First-principles data

BaZrAsPO8 (Cm), -2.4% biaxial strain in the (001) plane, other dimensions held by DFT-LDA -> computed smallest direct gap 4.191 eV